{"compound": "wurtzite-structure AlN with 6.25% anion-site occupancy by oxygen and 2.08% charge-compensating metal-site vacancies", "system": "(0001) film at +2% biaxial strain, Al47N45O3 cell, single domain", "method": "GGA-PBEsol", "remark": "the same calculation in r2SCAN+rVV10 missed its lab check", "piezoelectric constant d33,f of a clamped film (along its normal) [pm/V]": 7.18}
{"compound": "an O vacancy near the interface of Hf0.5Zr0.5O2/SiO2 on Si(001)", "system": "1.7 Å into the amorphous SiO2 from interface 3, the second interface of SiO2 with Hf0.5Zr0.5O2, at a site bonded to 2 Si", "method": "TASK", "remark": "one site in one model; one charge is only metastable; not converged with the cell's size; the same calculation in HSE06 missed its lab check", "transition level above valence band of Si (+2/0) [eV]": -0.18}
{"compound": "zinc-blende GaSb", "system": "antimony-site germanium, net charge -1 e", "method": "r2SCAN meta-GGA", "on-site force constant of Ge (in any direction) [eV/Å²]": 10.3}
{"compound": "monoclinic Ga2O3", "system": "interstitial nitrogen atom, charge state -1, at the O site coordinated by 3 Ga at 1.84–1.94 Å", "method": "r2SCAN meta-GGA", "remark": "such values missed their lab check", "initial-state O 1s binding-energy shift from the perfect crystal (one atom 0.7 Å from the defect's centre) [eV]": -0.59, "initial-state O 1s binding-energy shift from the perfect crystal (mean over 2 atoms 2.6 Å from the defect's centre) [eV]": -0.64, "initial-state O 1s binding-energy shift from the perfect crystal (mean over 2 atoms 2.8 Å from the defect's centre) [eV]": -0.93, "initial-state O 1s binding-energy shift from the perfect crystal (one atom 2.9 Å from the defect's centre) [eV]": -0.43, "initial-state O 1s binding-energy shift from the perfect crystal (one atom 3.2 Å from the defect's centre) [eV]": -0.80, "initial-state O 1s binding-energy shift from the perfect crystal (mean over 2 atoms 3.5 Å from the defect's centre) [eV]": -0.20}